Simulation summary

When the etch step (*O)2SiF(OH) + HCl(g) → (*O)2SiClF + H2O(g) (HCl replacing OH) on a-SiO2, surface OH number density = 4.1 per nm² (bonded neighbors of one Si in the initial state: F (1.59 Å), O (1.59 Å), O (1.61 Å), O (1.63 Å), lateral cell area 1.45 nm²) is calculated with r²SCAN+rVV10 (remark: not checked against measurements; one patch of a glass that a learned potential made; one site of one small amorphous model; the reference surface relaxed to a lower form; the surface is metastable, as it has a lower form), the adsorption energy E_ads prior to reaction, with negative values for exothermic adsorption is -0.51 eV.
We ran HSE06 on interstitial hydrogen near the Si2N2O/Si(001) heterointerface (1.0 Å into the Si from interface 1, bonded to 1 Si at charge +1, bonded to 1 Si at charge -1) (remark: one site in one model) and found that its total spin magnetic moment (q = +1) is 0.00 μB, its length of the shortest bond formed by the H atom, with Si, charge state +1 is 1.490 Å and its atomic charge of H in the intrinsic atomic orbital basis, charge state +1 is -0.11 e.